Simulation summary

## pristine monoclinic HfO₂(1̄11), surface O atom (bonded to 2 Hf, and to Ta of the adsorbate; 0.1 Å above the adsorbate-free surface's top heavy atom) beside intact adsorbed TaCl5, θ = 0.76 nm⁻²
r2SCAN+rVV10 results
smallest bond length d(O–Hf): 2.14 Å
maximum bond distance r_max(O–Hf): 2.26 Å
r(O_surf–Ta_ads): 1.88 Å